Computed values

* Zr2Se3S3, free-standing 2D crystal, +1% equibiaxial in-plane strain: DFT-LDA elastic strain energy 1.626 meV per atom, mean normal membrane stress (tension positive) 1.164 N/m